{"compound": "Cu2KRb3Sb2", "space_group": "Pm", "method": "HSE06 hybrid DFT", "computed direct band gap [eV]": 1.87, "computed Eg (with SOC) [eV]": 1.82, "computed smallest direct gap including spin–orbit coupling (SOC) [eV]": 1.86}
{"compound": "K3O2Pd", "space_group": "Pnnm", "method": "HSE06 hybrid DFT", "computed energy band gap [eV]": 1.88}
{"compound": "FePt3Rh12", "space_group": "P4/mmm", "method": "r2SCAN meta-GGA", "mean atomic volume [A^3/atom]": 13.9}
{"compound": "Lu2O6Pu", "space_group": "Immm", "method": "r2SCAN+U", "average Bader volume per Lu atom [Å3]": 11.3, "average Bader volume per Pu atom [Å3]": 13.4, "average Bader volume per O atom [Å3]": 12.0}
{"compound": "AuNpCl6", "space_group": "P-1", "method": "HSE06 hybrid DFT", "computed direct band gap [eV]": 1.95}
{"compound": "Y2Ru5InB2", "space_group": "P4/mbm", "method": "r2SCAN meta-GGA", "hyperbolic bandwidth [eV]": 0.00, "absorptive part ε2 of the interband dielectric function averaged from 800 to 2500 nm": 38}
{"compound": "KAgBiCl6", "space_group": "C2", "method": "r2SCAN+rVV10", "Bader partial charge averaged over K sites [e]": 0.87, "Bader partial charge averaged over Ag sites [e]": 0.87, "Bader partial charge averaged over Bi sites [e]": 1.76, "Bader partial charge averaged over Cl sites [e]": -0.58}
{"compound": "Ga2YZn5", "space_group": "Immm", "method": "r2SCAN meta-GGA", "optical dielectric constant (real part, 633 nm)": -0.72, "imaginary permittivity ε″ at 633 nm": 27}
{"compound": "Ag4CaSc3", "space_group": "P4/mmm", "method": "r2SCAN meta-GGA", "reflectance at 450 nm [%]": 38, "reflectance at 550 nm [%]": 44, "reflectance at 633 nm [%]": 49, "reflectance at 650 nm [%]": 50}
{"compound": "Ag3Ca2Ge2", "space_group": "C2/m", "method": "r2SCAN meta-GGA", "lightness (L*)": 79, "a* value": -1, "CIELAB yellow-blue coordinate b*": 2, "chroma in the CIE L*a*b* colour space": 3}
{"compound": "MnNpO6Sr2", "space_group": "P2_1/c", "method": "r2SCAN+U shifted to the HSE06 gap", "n(0)": 2.30, "electronic contribution to the dielectric constant": 5.27, "RI at 589 nm": 2.58, "birefringence in the long-wavelength limit": 0.010, "589 nm birefringence": 0.024, "energy at which direct absorption first reaches 1 per micrometre [eV]": 2.40}
{"compound": "CoF5Zn", "space_group": "C2/c", "method": "r2SCAN+U shifted to the HSE06 gap", "energy at which direct absorption first reaches 1 per micrometre [eV]": 4.15, "computed absorption onset relative to the band gap [eV]": 0.25, "energy at which direct absorption first reaches 10 per micrometre [eV]": 4.82, "direct-transition absorption coefficient α(589 nm) [per μm]": 0.00, "ideal solar cell efficiency η (thickness L = 0.5 μm, direct absorption) [%]": 0.0}
{"compound": "FeNbO6Sr2", "space_group": "P4/mmm", "method": "r2SCAN + SOC", "anisotropy constant K [MJ/m³]": -0.31, "magnetocrystalline anisotropy (MCA) [meV per magnetic atom]": -0.24}
{"compound": "HgIn4Te3", "space_group": "Pmn2_1", "method": "r2SCAN+rVV10", "DOS-weighted average of E − EF over occupied Te 5s states [eV]": -11.51, "Te 5p orbital occupancy per atom": 4.3, "DOS-weighted average of E − EF over occupied Te 5p states [eV]": -3.08}
{"compound": "Ca3Ag7Zn2", "space_group": "R-3m", "method": "r2SCAN meta-GGA", "heat of formation [eV atom⁻¹]": -0.23}
{"compound": "Ba7Ir12B12", "space_group": "R-3m", "method": "r2SCAN meta-GGA", "volume-normalized absorption cross section of a small nanosphere in water (400–700 nm) [μm²/μm³]": 12, "volume-normalized absorption cross section of a small nanosphere in water (700–1350 nm) [μm²/μm³]": 4.9}
{"compound": "AuSnU", "space_group": "P6_3/mmc", "method": "r2SCAN meta-GGA", "DOS at EF with SOC [per eV per atom]": 0.44}
{"compound": "RbNiVO4", "space_group": "R-3", "method": "r2SCAN+U", "O 2p orbital occupancy per atom": 5.0, "band center ε_2p − E_VBM of occupied O states [eV]": -2.43}
{"compound": "C3MoTi2", "space_group": "Pnma", "method": "r2SCAN meta-GGA", "average Bader volume per Ti atom [Å3]": 7.7, "average Bader volume per Mo atom [Å3]": 11.0, "average Bader volume per C atom [Å3]": 11.5}
{"compound": "Bi2AlTe2BrCl4", "space_group": "C2/c", "method": "r2SCAN+rVV10", "second-order elastic constant C44 [GPa]": 20.3, "second-order elastic constant C55 [GPa]": 11.7, "second-order elastic constant C66 [GPa]": 9.1, "second-order elastic constant C15 [GPa]": 8.5, "second-order elastic constant C25 [GPa]": -1.4, "second-order elastic constant C35 [GPa]": -0.8}
{"compound": "AlGa3Sc2", "space_group": "Fmmm", "method": "r2SCAN meta-GGA", "lightness (L*)": 77, "a* value": 2, "CIELAB yellow-blue coordinate b*": -2, "chroma in the CIE L*a*b* colour space": 3}
{"compound": "Sc3IrAu2", "space_group": "P4/mmm", "method": "r2SCAN meta-GGA", "bare intraband plasma frequency ħω_p [eV]": 5.20, "lowest principal unscreened plasma frequency [eV]": 4.08, "lowest plasmon excitation energy [eV]": 12.36, "localised surface plasmon Q factor (−ε1/ε2) for 633 nm light": 0.59, "solar absorptance at zero transmittance [%]": 40, "light transmittance τv of a 10 nm layer [%]": 54}
{"compound": "O10PuU4", "space_group": "R-3m", "method": "r2SCAN+U", "Bader partial charge averaged over U sites [e]": 2.66, "Bader partial charge averaged over Pu sites [e]": 2.39, "Bader partial charge averaged over O sites [e]": -1.30}
{"compound": "CuGa2Rh3", "space_group": "P-3m1", "method": "r2SCAN meta-GGA", "reflectance at 450 nm [%]": 51, "reflectance at 550 nm [%]": 51, "reflectance at 633 nm [%]": 51, "reflectance at 650 nm [%]": 52}